Computed values

| formula | space group | system | functional | remark | result |
|---|---|---|---|---|---|
| TiNbMo4Ru2(11-20) surface | R-3m | d_slab = 4.4 Å | HISS | - | density of states within about 0.2 eV of the Fermi level 0.667 states/eV per atom |
| ZrGe2O6 | C2/c | La substitutional on Zr (La_Zr), site fraction 1/4 | r²SCAN+D3(BJ) | - | net spin moment of the cell 1 μB; largest spin moment on one atom 0.268 μB |
| Cs2InCrI6 | Fm-3m | - | HSE | not the ground state | density 4.489 g/cm³; mean distance to the nearest neighbour 3.119 Å; lattice constant a 12.09 Å; mean distance from I to its nearest neighbour 2.764 Å |
| wolframite-type ScTaO4 | P2/c | Ir substitutional on Ta (Ir_Ta), 25% Ir doping | r²SCANh | - | theoretical widest gap near the Fermi level 2.016 eV; theoretical gap between filled and empty levels 1.085 eV; net spin moment of the cell 2 μB; largest spin moment on one atom 0.963 μB |
| defect wurtzite HC2N3(110) surface | - | d_slab = 11.6 Å | r²SCAN+D3(BJ)-ATM | - | electron affinity 3.5 eV |
| CaP4 | P21/c | - | vdW-DF3-opt2 | - | mean electron mass 0.71 electron masses |
| ordered Ga0.4Al0.6P0.8As0.2 | Imm2 | neutral As antisite on the Al site (As_Al) (site 2 of 3), vs. pure elements, 30 atoms/cell | MS-B86bl | doubtful: it includes the strain energy of another functional's geometry | defect formation energy 2.8 eV |
| Ag2PbBr4 | C2/m | (010) surface, 11.2 Å film | GGA-PBEsol | - | ionization potential 5.9 eV |
| Ir2Rh | P-3m1 | (0001) surface, 13.2 Å film | LDA | - | density of states within about 0.2 eV of the Fermi level 1.275 states/eV per atom |
| HfPdSi(10-10) surface | P-62m | d_slab = 13.2 Å | HISS | doubtful: it includes the strain energy of another functional's geometry | surface energy 2.1 J/m² |
| ordered Mg0.25Hg0.25Zn0.5S | I-42m | Se substitutional on S (Se_S), site fraction 1/16 | r²SCAN | - | substitution energy 0.3 eV |
| MnIr2Al4 | - | (0001)-oriented film, thickness: approx. 13 Å, indexing: ordered cell, substitution: Ga for outermost Al | GGA-PBEsol | - | density of states within about 0.2 eV of the Fermi level 0.471 states/eV per atom; spin polarisation near the Fermi level -39.98 %; largest spin moment on one atom 3.075 μB |
| VPd2Ag | P4/mmm | (110) surface, 7.8 Å film | HSE | doubtful: it includes the strain energy of another functional's geometry | surface energy 1.4 J/m² |
| AuInBi(11-20) surface | P63mc | d_slab = 4.5 Å | GGA-PBEsol | - | work function 4.2 eV |
| thortveitite-type In2Ge2O7 | - | Cu substitutional on Ge (Cu_Ge), site fraction 1/6 | WC | - | theoretical gap between filled and empty levels 0.137 eV |
| ordered TlTe0.5S1.5 | Pnma | Zn substitutional on Tl (Zn_Tl), site fraction 1/8 | B1WC | doubtful: the k-mesh, or the interpolation on it, may be too coarse | net spin moment of the cell 0.000 μB; largest spin moment on one atom 0.000 μB |
| CsTaSBr4(100) surface | C2 | d_slab = 16.9 Å | HSE | - | theoretical band gap 3.0 eV |
| Y2Sc4AlN7 | R-3m | neutral vacant Y site (Va_Y), 42 atoms per supercell | HSE | - | theoretical widest gap near the Fermi level 1.175 eV; theoretical gap between filled and empty levels 0.000 eV; largest spin moment on one atom 0.145 μB |
| Sc4Ru3Fe | I4/mmm | (100) surface, 11.2 Å film | GGA-PBEsol | - | surface energy 2.0 J/m² |
| AgHgSBr | Pmma | Te substitutional on S (Te_S), site fraction 1/8 | r²SCAN | - | substitution energy 0.2 eV |
| La2Pd4P3 | C2 | neutral P antisite on the Pd site (P_Pd) (4-fold site), 36 atoms per supercell | TM | - | density of states within about 0.4 eV of the Fermi level 0.321 states/eV per atom |
| AuAg2 | Immm | - | HSE | - | theoretical band gap 0.0 eV |
| Y4Ir2Pd | R-3m | (10-11) surface, 8.2 Å film | rVV10 | - | density of states within about 0.2 eV of the Fermi level 0.851 states/eV per atom |
| PbCd2ZnSe4 | Cm | Cu substitutional on Zn (Cu_Zn), site fraction 1/4 | r²SCAN | - | theoretical widest gap near the Fermi level 0.398 eV; theoretical gap between filled and empty levels 0.000 eV |
| BeOsSi | I4mm | - | GGA-PBEsol | - | elastic constant C13 121.6 GPa; elastic constant C33 575.9 GPa; elastic constant C44 220.7 GPa; Poisson's ratio (Hill average) 0.187; longitudinal speed of sound in a polycrystal 6.841 km/s; transverse speed of sound in a polycrystal 4.246 km/s |
| La2IrO5 | I-4 | N substituting for O (next to 1 Ir), 1 in 20 | r²SCAN+D3(BJ) | - | density of states within about 0.4 eV of the Fermi level 0.203 states/eV per atom; spin polarisation near the Fermi level -1.74 %; net spin moment of the cell 1 μB; largest spin moment on one atom 1.162 μB |
| Hf3SnO8 | P2 | Bi substitutional on Hf (Bi_Hf) (site 1 of 3), site fraction 1/6 | mTASK | - | net spin moment of the cell 1 μB; largest spin moment on one atom 0.199 μB |
| SrAu2SnS4 | I222 | (010) surface, 11.4 Å film | GGA-PBEsol | - | surface energy 0.3 J/m² |
| Ti3Fe2Ga(110) surface | P4/mmm | d_slab = 8.2 Å | r²SCAN | - | mean distance to the nearest neighbour 2.488 Å; distance between the film's outermost nuclei 6.578 Å; shortest distance between two atoms 2.324 Å |
| MgPtAl | Pnma | neutral vacant Mg site (Va_Mg), vs. pure elements, 24 atoms/cell | HSE | doubtful: it includes the strain energy of another functional's geometry | defect formation energy 2.3 eV |
| LaAu6Si2 | P4/mmm | In substitutional on Si (In_Si), site fraction 1/8 | HSE | - | density of states within about 0.4 eV of the Fermi level 0.293 states/eV per atom |
| IrIn2O6 | Pnnm | neutral In vacancy, 36-atom cell | r²SCAN | - | mean outward shift of the defect site's first shell of neighbours 0.159 Å; largest shift of a host atom 0.333 Å |